Simulation summary

rutile TiO2 with 2 Ti replaced by Y and 1 oxygen vacancy in a supercell of 8 formula units (lowest arrangement found, (101) film clamped to the lattice of MoO2, space group P1, the ideal rutile cell's axes) was studied in GGA-PBEsol (remark: not checked against measurements; undoped rutile TiO2 comes out much too soft; includes local shifts around the defects), where its mean polar displacement of Ti along a equals 0.081 Å, its mean polar displacement of Ti along b equals 0.087 Å, its mean polar displacement of Ti along c equals 0.001 Å and its ionic polarization from formal charges equals 10.1 μC/cm².
An In atom (neighbours O at 2.07, 2.09, 2.09, 2.16 and 2.32 Å; nearest metal Ga at 3.11 Å; 2.13 Å from the defect) at an O vacancy (charge +1; the missing O was bonded to 1 In and 2 Ga; nearest metals Ga at 1.7 Å, In at 2.1 Å, Ga at 2.6 Å, Ga at 2.6 Å and Ga at 3.4 Å) in amorphous In-Ga-Zn-O (In:Ga:Zn = 2:3:1) was studied in r²SCAN (remark: not checked against measurements; a learned potential made the glass; this method's Ga and In couplings were 30 to 70% too small in two measured radicals; the isotropic part lacks core polarization; this form is never the stable one in HSE06), where its isotropic ¹¹⁵In hyperfine coupling equals 334 MHz, its principal ¹¹⁵In hyperfine value (smallest in size) equals 313 MHz, its principal ¹¹⁵In hyperfine value (middle in size) equals 314 MHz and its principal ¹¹⁵In hyperfine value (largest in size) equals 376 MHz.
α-Ti [P63/mmc] (r2SCAN structure) was studied in LAK + Boltzmann transport with a constant mean free path (remark: the same calculation in r2SCAN missed its lab check; the lattice has imaginary phonons at 295 K in one or more functionals), where its apparent carrier density from the size of the mean Hall coefficient at 295 K equals 5.08 ×10²² cm⁻³ and its Hall mobility at 295 K per nm of mean free path equals 1.00 cm²/(V s).
the unimolecular decomposition of ReCl2(g) to ReCl(g) and Cl(g) was studied in PBE0-D3(BJ)//ωB97X-D3(BJ) (remark: not checked against measurements; includes a large, rough spin-orbit shift; a ground state's spin is unsure), where its bond dissociation energy at 0 K equals 4.62 eV.